RPBE//rev-vdW-DF2 predicts that RuO(chd) adsorbed on Ru(10-11) (chd: 1,3-cyclohexadiene) (remark: the same calculation in rev-vdW-DF2 missed its lab check) has a formation energy relative to Ru(s), CH$_{4}$(g), H$_{2}$O(g) and H$_{2}$(g) of 6.94 eV.

r2SCAN+rVV10//rev-vdW-DF2 gives BHBr adsorbed on Mo(110) (remark: the same calculation in rev-vdW-DF2 missed its lab check) a ΔE$_{form}$ with BH$_{3}$, HBr and H$_{2}$ gases as the energy reference of -3.30 eV.